Crystal	Symmetry	System	Method	Remark	Result
second transition state (TS2) on the pathway in which H2F3⁻ attacks Si(CH3)(NH2)2-NHSiH3 (a cluster representing SiCN) in water and breaks its Si–N bond	-	3 further explicit waters, etchant at 1 mol/L, associative path; at this point: 2 H transfers	B3LYP-D4/C-PCM	-	Si–N distance to the leaving group 1.732 Å; imaginary frequency magnitude 710 1/cm
lone Cr ad-atom directly on AlN(10-10), with no layer in between	-	-	HSE06+D3(BJ)//r²SCAN+rVV10	the same calculation in r2SCAN+rVV10 missed its lab check on metal adatoms	E_ads (vs. isolated atom, negative = bound) -2.001 eV
PH3 adsorbed on a clean amorphous Al2O3 surface	-	adsorbed as the whole molecule, 0.90 per square nanometre	RPBE-D3//r²SCAN+rVV10	not checked against measurements; one small patch, and a learned potential made the glass	energy of adsorption, negative when adsorption is favorable -0.76 eV
baddeleyite-type hafnium(IV) oxide	-	(Ba_Hf + Ba_Hf) complex, charge 0, on the O site with 3 Hf at 2.04 to 2.14 Å, atom: Hf with 8 O at 2.03 to 2.64 Å, 2.6 Å from the defect	r2SCAN	-	QTAIM atomic charge of Hf in the ground state 2.65 e; Δq_Bader(Hf) relative to the pristine bulk 0.00 e
the reaction Sc(Me-amd)Cp2* → Sc(Me-amd)(Cp)* + (Cp)* on Al/Sc-terminated Al3Sc(111) precovered with 2.5 CH3CH(CH2)CH3 per nm²	-	2.03 nm² cell, Me-amd: N,N'-dimethylacetamidinate	RPBE//rev-vdW-DF2	the barrier may be far too high, as the path may not begin at the reactant's lowest pose; the barrier may be far too high, as the top wasn't joined to the reactant; no saddle, as the path falls straight to the products; the reactant is unbound in this method, so this means little	E_a along the proposed path (from the adsorbed reactant) 1.89 eV
β-Ga2O3	C2/m	S on O's site next to a vacancy of O, charge +1, spin 1/2, on the O site with 3 Ga at a mean 1.91 Å and the O site with 3 Ga at a mean 1.91 Å, about C1 symmetry, nucleus: S with 3 Ga at 2.19 to 2.37 Å, part of the defect, 2.78 Å from the atom with the most spin	DD-PBE0 on HSE06 geometries	this charge is never the stable one; the isotropic part lacks core polarization	A_iso(³³S) 61.8 MHz; dipolar part T of the ³³S hyperfine tensor (A∥ = A_iso + 2T) 6.00 MHz
a-In–Ga–Zn–O with cation ratio In:Ga:Zn = 5:1:6	-	O atom (neighbours Zn at 1.97 Å (which has 4 O), In at 2.20 Å (3 O), In at 2.23 Å (6 O), In at 2.41 Å (6 O); 2.62 Å from the defect) at an O vacancy (charge 0; the missing O was bonded to 1 In and 2 Zn; nearest metals In at 1.3 Å, Zn at 1.7 Å, Zn at 2.7 Å, Zn at 2.8 Å and Zn at 3.2 Å)	LAK on r²SCAN geometries	such values missed their lab check; a learned potential made the glass; includes a lasting rearrangement of the glass; the sign means little, as η is near 1	¹⁷O C_Q -0.77 MHz; EFG tensor asymmetry 0.87
bare IrO2(110)	-	etch step CCl4(g) → CCl3 (on 1 Ir) + Cl (on 1 Ir), where the CCl3 is held only through its Cl, with no bond from its C to the surface (CCl4 breaking its C-Cl bond), 1.20 nm² cell	rev-vdW-DF2//r²SCAN+rVV10	not checked against measurements	adsorption energy before reaction (negative if bound) -1.63 eV
surface reaction CH3CH2OH(ads) → CH2CH2OH(ads) + H(ads) on Rh(111) precovered with 1.9 ethylcyclopentadienyl groups per nm²	-	1.57 nm² surface supercell	optB88-vdW//rev-vdW-DF2	not checked against measurements	energy change of the surface reaction, each species adsorbed on its own 0.07 eV
zinc blende boron nitride	-	B_N center, total spin moment of 0 μB in the +4 charge state and 1 μB in the +3 charge state	DD-r²SCAN	one charge is never the lowest (negative U); an unsure charge correction	configuration-coordinate difference ΔQ between the q = +4 and q = +3 equilibrium geometries 1.89 amu^½ Å; largest shift in atomic position between the relaxed +4 and +3 charge states 0.37 Å
amorphous indium gallium oxide with an atomic In:Ga ratio of 1:1	-	O atom (bonded to 3 In and 1 Ga at 1.94 to 2.25 Å), no defects, quench #8	r²SCAN with semicore states	such values missed their lab check; a learned potential made the glass; the sign means little, as η is near 1	¹⁷O C_Q -2.15 MHz
second intermediate in the aqueous cleavage of the Si-Si bond of SiF3-SiF3 (a cluster model of silicon) by F⁻	-	3 further explicit waters, etchant at 1 mol/L, associative path; at this point: adduct	B3LYP-D4/C-PCM	-	interatomic distance r(Si-Si) for the bond to the departing group 2.383 Å; internuclear separation R(Si–O) of the new bond 1.944 Å; ∠(new ligand–central atom–leaving group) 85 deg
nitrogen substituting for oxygen near the interface of amorphous Al2O3 on amorphous InGa3Zn2O8	-	2.5 Å from interface 1 in a-InGa3Zn2O8, coordinated by 2 Ga and 2 Zn	HSE06	one site in one model; a metastable level; the glass itself may hold the carrier; includes a wider rearrangement of the stack; not converged with the cell's size; an unsure charge correction; this method missed its lab check; includes rebonding	energy of the vertical +2 → +3 charge transition level measured from the valence band edge of amorphous InGa3Zn2O8 0.33 eV; reorganization energy in the final charge state, q = +2 → +3 1.65 eV; configuration-coordinate difference ΔQ between the +3 and +2 charge states 14.5 amu^½ Å
(001)-oriented monoclinic HfO2 on amorphous SiO2	-	O atom (bonded to 4 Hf at 2.11 to 2.32 Å; 2.5 Å from the defect's centre; 2.5 Å into the monoclinic HfO2 from the interface) at an O vacancy (charge 0; 3.5 Å into the monoclinic HfO2 from the interface) in a stack	HSE06	one small model of the interface	IAO partial charge on O in the ground state -0.80 e
a-SiBCN containing 8 at.% H (Si28B24N54C8H10 cell)	-	reaction Si-N + HBr → Si-Br + H-N of one molecule with one Si-N bond, one representative scissile bond of 1.67 Å making angles of 124° and 140° at N, first shells: 3 N and 1 C around the attacked Si, 3 Si around the leaving N	rev-vdW-DF2 on r²SCAN+rVV10 geometries	the same calculation in r2SCAN+rVV10 missed its lab check on reaction energies; the glass is a bond-switching model; other bonds change too; this glass's gap and easiest reactions may be those of defects; the attacked bond doesn't fully break	energy of the product minus that of the free molecule plus the empty glass 4.63 eV
bare monoclinic ZrO2(-111)	-	band of the Hf-Cl stretch of Cl bonded to Hf (one mode per cell) at the reacting site after the step HfCl4 → HfCl3* + Cl*, 1.3 nm² cell	r²SCAN+rVV10	the product may have lower forms	average length of the bonds undergoing the stretching vibration 2.319 Å; longitudinal Cartesian force constant between the bonded atoms 15.6 eV/Å²
the reaction Ni(EtCp)2* → Ni(EtCp)* + (EtCp)* on Al-terminated Ni2Al3(10-11)	-	-	r²SCAN+rVV10//rev-vdW-DF2	the same calculation in rev-vdW-DF2 missed its lab check; may include the slab's own magnetism; DFT didn't follow the whole path; the saddle is mainly another motion than the bond's breaking	energy barrier for the surface reaction from the adsorbed initial state 0.73 eV; apparent activation energy relative to the gas-phase reactant -1.06 eV
amorphous indium zinc oxide with an atomic In:Zn ratio of 1:1	-	metal with a share of the trapped electrons at an O vacancy (charge 0)	LAK ΔSCF on r²SCAN geometries	not checked against measurements; a learned potential made the glass; some sites may ionize in a larger cell; some sites aren't minima in HSE06; some sites include a lasting rearrangement of the glass	mean In 3d core-level binding-energy shift over 26 In sites (relative to the In mean in the defect-free film) -0.22 eV; lowest In 3d binding energy shift among 26 In sites with respect to the In average in the defect-free film -0.70 eV; In 3d core-level shift (CLS) from the mean In 3d BE of the defect-free film, maximum across the 26 sites that are In 0.20 eV; 1σ spread of the In 3d core-level binding-energy shift over 26 sites where that atom is In 0.24 eV; In 3d BE shift vs. the defect-free film's In mean (average of the 10 sites with 3 O as bonded neighbors) -0.19 eV; In 3d BE shift vs. the defect-free film's In mean (average of the 10 sites with 4 O as bonded neighbors) -0.20 eV
rhombohedral LaAlO3	R-3c	Bi on Al's site, charge 0	r2SCAN	such values missed their lab check, which had only other elements	La 3d E_B(defective) − E_B(pristine) in the initial-state picture for an atom 3.3 Å from the defect centre 0.15 eV; lanthanum 3d initial-state chemical shift in binding energy, referenced to the perfect lattice and averaged over the 3 atoms in the lower-valued of 2 distinct sets lying 3.4 Å from the centre of the defect -0.19 eV; La 3d BE(defective) − BE(pristine), initial state only, 3-atom mean for the higher-valued of 2 kinds of site at 3.4 Å from the defect centre -0.09 eV; La 3d E_B(defective) − E_B(pristine) in the initial-state picture for an atom 3.5 Å from the defect centre 0.03 eV; initial-state contribution to the Al 2p XPS binding-energy shift from the pristine crystal, averaged over 3 atoms 3.8 Å from the defect centre -0.27 eV
initially bare Ir(111), after adsorbing 1.3 O per nm²	-	removal of one surface atom as Ir(g), 0.76 nm² cell	r²SCAN+rVV10	not checked against measurements; an upper bound	lowest removal energy found among the sites, with any ligands supplied by the surface 9.12 eV
ZrCl4 on GaAs(100)-(2×2) whose top layer is As dimers, each capped by one H	-	adsorbed as the whole molecule, 0.78 per square nanometre	HSE06-D3//r²SCAN+rVV10	not checked against measurements	energy of adsorption, negative when adsorption is favorable -1.29 eV
substitutional platinum on an tantalum site in a-Ru37Ta37N26	-	average over sites	r2SCAN	not checked against measurements; a learned potential made the glass; only 2 sites gave a value; sites were chosen for an easy hop of the host's atom	binding energy with an adjacent tantalum vacancy, positive when binding is favorable -0.27 eV; migration energy for exchange with a neighbouring Ta vacancy 0.78 eV; relative activation energy for vacancy hopping vs Ta (barrier difference less binding) -0.46 eV
Sn-substituted perovskite BaZrO3 (6 Sn on Zr sites per 8 formula units)	-	single quasirandom supercell, lattice fixed at its zero-stress parameters, P4/mmm phase, a ≤ b ≤ c in pseudocubic notation, single-domain state at 0 K	PBEsol	the same calculation in r2SCAN+rVV10 missed its lab check; its symmetry isn't settled	mean zero-frequency dielectric permittivity ε(0) 25.8; static dielectric tensor component ε_aa 25.3; b-axis static dielectric constant 25.3; static ε_r along c 26.6
4H-carborundum	-	(Ti_Si + Mg_Si) complex, 4H polytype, charge 0, C1 symmetry, local vibrational mode: the 3rd highest of 4, mostly of atoms other than the defect's Mg, in a phonon gap	r2SCAN	the ground state's spin is unsure	largest single-atom fractional contribution to the mode kinetic energy among the 3 C neighbors 2.12 Å away from the Mg of the defect 0.40; squared amplitude of the normalized mass-weighted eigenvector on a C atom 2.12 Å from the defect Mg, 2nd largest of 3 such values 0.12; fractional contribution of a nearby silicon atom to the kinetic energy of the mode (greater of 2 such contributions) 0.07; fractional contribution of the defect's magnesium atom to the kinetic energy of the mode 0.04; fraction of the mode's kinetic energy on a C atom 2.12 Å from the defect's Mg atom (3rd largest fraction among 3 such atoms) 0.04; squared amplitude of the normalized mass-weighted eigenvector on a nearby Si atom (smaller value of 2 such atoms) 0.02